{"formula": "Ga2NiCo4Ru", "sg": "R-3m, rhombohedral", "xc": "PBEsol+DMFT", "largest lasting moment of a d shell in the paramagnet [μB]": 0.849, "largest instantaneous moment of a d shell [μB]": 1.646, "mass enhancement of the quasiparticles": 2.442}